First-principles data

According to VASP (PBEsol), WS2 containing 10^20.7 Nb atoms/cm³, grown at 1100 °C and anion richness 0.8 (0 = anion-poor, 1 = anion-rich) has a common logarithm of the number of holes per cubic centimeter of 20.70, an acceptor level E_A of 0.110 eV and a dopant supersaturation of -0.184 eV.

According to VASP (PBEsol), 50% ZnTe-alloyed ZnSe:N (N_N = 10^18 cm⁻³, T_growth = 600 °C, anion share = 0) has a common logarithm of the number of holes per cubic centimeter of 17.82, an acceptor level E_A of 0.0633 eV and a dopant supersaturation of 0.147 eV.

According to VASP (PBEsol with hybrid band edges), MoS2 containing 10^17 P atoms/cm³, grown at 700 °C and anion richness 0 (0 = anion-poor, 1 = anion-rich) has a common logarithm of the number of holes per cubic centimeter of 15.84 and a dopant supersaturation of 0.604 eV.

At the VASP (PBEsol with hybrid band edges) level, 400 °C-annealed GaAs with a GaSb content of 8% and zinc doping of 10^19.35 cm⁻³ (growth conditions: 500 °C, anion share 0.2, 10^−1 bar hydrogen) shows a common logarithm of the number of holes per cubic centimeter of 19.32, an acceptor level E_A of 0.0214 eV, a log10 of the number of compensating elementary charges per cm³ of 17.83 and a dopant supersaturation of 0.208 eV.